Computed values

crystal & case & method & remark & log10 of the uptake rate ratio, TiN(100) versus Si$_3$N$_4$, 150 °C & log10 of the uptake rate ratio, TiN(100) versus Si$_3$N$_4$, 250 °C & log10 of the uptake rate ratio, TiN(100) versus Si$_3$N$_4$, 350 °C \\
\hline
uncovered TiN(100) vs. amorphous Si$_3$N$_4$ functionalized with NH$_2$ at 4.3/nm² and NH at 4.3/nm² & initial uptake of bis(cyclopentadienyl)ruthenium after the inhibitor pyridine (100 Pa; a full layer wherever it stays), precursor at 10 Pa & transition-state theory on optB88-vdW//r2SCAN+rVV10 (no better than guessing on published processes) & r2SCAN+rVV10 missed its lab check on sticking probabilities; first steps on ideal surfaces, not a film's selectivity; one patch of a glass that a learned potential made; the slab has a lower form; this approach missed its lab check on selectivity; uptake on TiN(100) may be too low & -22.4 & -17.9 & -14.9 \\